Calculations on Mg2NiAu (Fm-3m) with r2SCAN meta-GGA yield a softest optical mode frequency at q = 0 (negative if unstable) of 99.13 1/cm, a dimensionless electron–phonon coupling λel-ph of 0.290 and an electron mean free path λ (300 K) of 16.58 nm.
Calculations on Ba3Sc2Cu2O5Te2 (I4/mmm, No. 139) with GGA-PBEsol yield a softest optical mode frequency at q = 0 (negative if unstable) of -25.58 1/cm.
With r2SCAN meta-GGA, we obtain for SrOF (C2/m, No. 12) (lattice parameters set to CaOF values) a softest optical mode frequency at q = 0 (negative if unstable) of 30.95 1/cm, an orientationally averaged electronic relative permittivity εr,∞ of 2.678 and an isotropically averaged refractive index n(λ → ∞) of 1.636.
With GGA-PBEsol, we obtain for Pt5InAl4 (P4/mmm) a softest optical mode frequency at q = 0 (negative if unstable) of 19.47 1/cm.
With GGA-PBEsol, we obtain for K2MgGeO4 (I-4, No. 82) a softest optical mode frequency at q = 0 (negative if unstable) of 87.38 1/cm, an orientationally averaged electronic relative permittivity εr,∞ of 2.854, an isotropically averaged refractive index n(λ → ∞) of 1.689 and a birefringence (ne − no) of -0.010.
Calculations on Co2NiRu5 (I4/mmm, No. 139) with r2SCAN meta-GGA yield a softest optical mode frequency at q = 0 (negative if unstable) of 125.4 1/cm.
Calculations on InAl6P6As (R3m, No. 160) with HSE06 hybrid DFT yield a softest optical mode frequency at q = 0 (negative if unstable) of 44.21 1/cm.
Calculations on AgInTe2 (I-42m) (-0.5% biaxial strain in the (110) plane) with GGA-PBEsol yield a softest optical mode frequency at q = 0 (negative if unstable) of 24.72 1/cm.
With GGA-PBEsol, we obtain for Cd2Sn2AsP2Sb (C2, No. 5) a softest optical mode frequency at q = 0 (negative if unstable) of 43.84 1/cm.
With GGA-PBEsol, we obtain for CuScSi2O6 (R32, No. 155) a softest optical mode frequency at q = 0 (negative if unstable) of -146.7 1/cm.
With GGA-PBEsol, we obtain for LaPdSb (F-43m) (on the lattice of ErPdSb) a softest optical mode frequency at q = 0 (negative if unstable) of 148.4 1/cm.
Calculations on TaPt (P4/mmm) with EAM (force field) (remark: doubtful: it relaxed to a cell whose proportions differ from the given one's by over 8%) yield a softest optical mode frequency at q = 0 (negative if unstable) of 70.25 1/cm.
Calculations on As4O2S2TeSe (Cm) with rVV10 yield a softest optical mode frequency at q = 0 (negative if unstable) of -211.4 1/cm.
Calculations on CaZnGa3 (I-4m2, No. 119) with DFT-LDA yield a softest optical mode frequency at q = 0 (negative if unstable) of 56.61 1/cm.
With r2SCAN meta-GGA, we obtain for Al3P2As (C222) (at 1.5 GPa) a softest optical mode frequency at q = 0 (negative if unstable) of 111.2 1/cm, an average κL at 300 K of 48.27 W/m-K and an average lattice thermal conductivity of the isotopically pure crystal at 300 K of 48.27 W/m-K.
Calculations on CaCo2SiSb (I4mm, No. 107) (ε_biax = -2.4% in the (001) plane) with r2SCAN meta-GGA yield a softest optical mode frequency at q = 0 (negative if unstable) of 159.9 1/cm.
With SevenNet-0 (machine-learned potential), we obtain for LuInOS (Cmme, No. 67) a softest optical mode frequency at q = 0 (negative if unstable) of -108.4 1/cm.
With PET-OMat-S (machine-learned potential), we obtain for TiTaMoIr (F-43m, No. 216) a softest optical mode frequency at q = 0 (negative if unstable) of 153.6 1/cm.
Calculations on Cs3SO4F (P-43m, No. 215) with HSE06 hybrid DFT yield a softest optical mode frequency at q = 0 (negative if unstable) of 14.75 1/cm.
Calculations on TiNiGe (Pnma, No. 62) (under uniaxial strain of +2% in the [010] direction) with GGA-PBEsol yield a softest optical mode frequency at q = 0 (negative if unstable) of 106.4 1/cm.
With PET-OMat-S (machine-learned potential), we obtain for Al5P4Sb (I-4) a softest optical mode frequency at q = 0 (negative if unstable) of 116.4 1/cm, an average κL at 300 K of 23.98 W/m-K, a phonon thermal conductivity perpendicular to the c-axis at 300 K of 24.46 W/m-K, a κL along the c axis at 300 K of 23.01 W/m-K and an average lattice thermal conductivity of the isotopically pure crystal at 300 K of 24.19 W/m-K.
With HSE06 hybrid DFT, we obtain for Sc3NiCu2 (Cmmm) a softest optical mode frequency at q = 0 (negative if unstable) of 53.51 1/cm.
With MACE-MPA-0 (machine-learned potential), we obtain for BaBiO2I (I4mm, No. 107) a softest optical mode frequency at q = 0 (negative if unstable) of 24.02 1/cm.
With GGA-PBEsol, we obtain for Cd5HgZn2Te8 (P3m1) a softest optical mode frequency at q = 0 (negative if unstable) of 14.35 1/cm, an average κL at 300 K of 2.010 W/m-K, a phonon thermal conductivity perpendicular to the c-axis at 300 K of 2.209 W/m-K, a κL along the c axis at 300 K of 1.611 W/m-K and an average lattice thermal conductivity of the isotopically pure crystal at 300 K of 2.034 W/m-K.